- Mg2Cu4Si2S2SbTe5 (P1), middle pair: r2SCAN binding energy Eb of the defect pair (negative for attraction) -0.079 eV
- Na3GaF6 (R-3), Zn substituting for Ga, 1 in 4: PBEsol+D3(BJ) (remark: doubtful: it includes the strain energy of another functional's geometry) substitution energy E_sub 4.27 eV
- Ca2MgAg3Al4 (C222): PBEsol a 5.878 Å, lattice parameter b 5.884 Å, length of lattice vector c 11.97 Å
- Co3N (P6_322), oxygen replacing nitrogen (O_{N}), substituted fraction x = 1/6: PBEsol+DMFT maximum dynamically screened moment of a d shell in the paramagnetic state 0.684 μB, largest instantaneous d-shell magnetic moment 1.611 μB